Computed values

According to r²SCAN+rVV10, TiHf2Te6 (P-31m) (remark: doubtful: it includes the strain energy of another functional's geometry) has an E_mix (ref. TiTe2 and HfTe2, both P-3m1) of 9.336 meV atom⁻¹. At the PET-OMat-S (machine-learned potential) level, Ti2HfTe6 (P-31m) (remark: doubtful: it includes the strain energy of another functional's geometry) shows an E_mix (ref. TiTe2 and HfTe2, both P-3m1) of 9.491 meV atom⁻¹.